Calculated properties

| compound | symmetry | system | theory | cell volume per atom [A^3/atom] |
|---|---|---|---|---|
| rhombohedral Bi3SbTe6 | R3m | +1% biaxial strain in the (001) plane | PET-OMat-S+D3(BJ) (machine-learned potential) | 33.6 |
| orthorhombic ordered SnSe0.5Te0.5 | Pmn2_1 | - | r2SCAN+rVV10 | 29.9 |